| Formula | Space group | System | Method | Remark | Result |
|---|---|---|---|---|---|
| SnSiC | I4̄m2, tetragonal | - | GGA-PBEsol | doubtful: it relaxed to a cell whose proportions differ from the given one's by over 8% | density of states within about 0.4 eV of the Fermi energy 0.408 states/eV per atom |
| Zr2CuRh | Cmmm | 1 + 1 superlattice | BEEF-vdW | - | density of states within about 0.4 eV of the Fermi energy 1.000 states/eV per atom |
| NbWC2 | Pmm2 | 1 + 1 superlattice | AM05 | - | density of states within about 0.4 eV of the Fermi energy 0.581 states/eV per atom |
| AgInS₂ (AIS) | R3m, rhombohedral | - | r²SCAN | - | density of states within about 0.4 eV of the Fermi energy 0.149 states/eV per atom |
| 1T-tantalum(IV) sulfide | - | - | LDA+SOC | - | density of states within about 0.4 eV of the Fermi energy 0.481 states/eV per atom |
| L10 VIr | P4/mmm | - | AM05 | - | density of states within about 0.4 eV of the Fermi energy 1.084 states/eV per atom |
| ZrTiS₂ | Pmmn, orthorhombic | 2/2 superlattice | OFR2 | - | density of states within about 0.4 eV of the Fermi energy 0.535 states/eV per atom |
| B19 WIr | Pmma, orthorhombic | - | r²SCAN | - | density of states within about 0.4 eV of the Fermi energy 0.608 states/eV per atom |
| Ir2SnGe | P-3m1 | 2 + 2 superlattice | GGA-PBEsol | - | density of states within about 0.4 eV of the Fermi energy 0.404 states/eV per atom |
| HfNbPt₂Ge₂ | Pmn2₁, orthorhombic | - | LDA | - | density of states within about 0.4 eV of the Fermi energy 0.487 states/eV per atom |
| Ag₂BiSb | Pmma, orthorhombic | 1/1 superlattice | rSCAN | - | density of states within about 0.4 eV of the Fermi energy 0.410 states/eV per atom |
| TiVN2 | R-3m | 1 + 1 superlattice | LDA | - | density of states within about 0.4 eV of the Fermi energy 0.593 states/eV per atom |
| Sc₂SbS | R3̄m, rhombohedral | - | HSE06 | - | density of states within about 0.4 eV of the Fermi energy 0.353 states/eV per atom |
| LaPrS2Cl2 | P4mm | 1 + 1 superlattice | GGA-PBEsol | - | density of states within about 0.4 eV of the Fermi energy 0.903 states/eV per atom; electron spin polarization in an energy window around EF 99.72 %; largest on-site spin moment 1.927 μB |
| Ce₂NiZn₃ | Pmm2, orthorhombic | - | r²SCAN | - | density of states within about 0.4 eV of the Fermi energy 1.217 states/eV per atom; electron spin polarization in an energy window around EF 46.43 %; largest on-site spin moment 0.728 μB |
| Sc2AsSb | R-3m | - | r²SCAN | - | density of states within about 0.4 eV of the Fermi energy 0.169 states/eV per atom |
| HfZrTi2Te8 | P2/m | 1 + 1 superlattice | vdW-DF2 | doubtful: the k-mesh, or the interpolation on it, may be too coarse | density of states within about 0.4 eV of the Fermi energy 0.461 states/eV per atom |
| Pd₂AlSn | P2₁/c, monoclinic | 2/2 superlattice | optB88-vdW | - | density of states within about 0.4 eV of the Fermi energy 0.298 states/eV per atom |
| CaPd₂SnSi | I4mm, tetragonal | - | HSE06 | - | density of states within about 0.4 eV of the Fermi energy 0.410 states/eV per atom |
| SrCaPd2Ga | C2 | 1 + 1 superlattice | r²SCAN+D3(BJ) | - | density of states within about 0.4 eV of the Fermi energy 0.451 states/eV per atom |
| W₄BC | P2/c, monoclinic | 1/1 superlattice | GGA-PBEsol | - | density of states within about 0.4 eV of the Fermi energy 0.435 states/eV per atom |
| LaRhBC | P4/nmm | - | HSE06 | - | density of states within about 0.4 eV of the Fermi energy 0.400 states/eV per atom |
| PtMn₂Ni₂ | P4/n, tetragonal | 2/2 superlattice | r²SCAN | - | density of states within about 0.4 eV of the Fermi energy 1.372 states/eV per atom |
| Mg₂NiAl | P6₃/mmc, hexagonal | - | r²SCAN | - | density of states within about 0.4 eV of the Fermi energy 0.348 states/eV per atom |